| crystal | space group | method | remark | energy of mixing from SnGe6Se5Te2 and SnGe6S5Te2 in the Imm2 structure [meV/atom] |
|---|---|---|---|---|
| SnGe$_{6}$Se$_{2}$S$_{3}$Te$_{2}$ | Imm2 | GGA-PBEsol | doubtful: the cell and its end members may not have kept one structure | 7.141 |